Formula & Method & Nearest-neighbor Ir distance at the step foot [Å] & q_Bader at the step foot [e] & Magnitude of the Hirshfeld-partitioned spin moment at the step foot [μB] \\
\hline
single Mg adatom at an A step (with a square microfacet) of Ir(111) & r²SCAN+rVV10 & 2.69 & 1.53 & 0.00 \\